Crystal, Space group, Case, Method, E_vac − E_VBM [eV]
InGa4Sb5, "Imm2, #44", "(100) slab, slab thickness = 4.4 Å", HLE16, 6.08
Sc2S2Te, "Immm, #71", "(010) slab, slab thickness = 7.6 Å", PBEsol, 5.33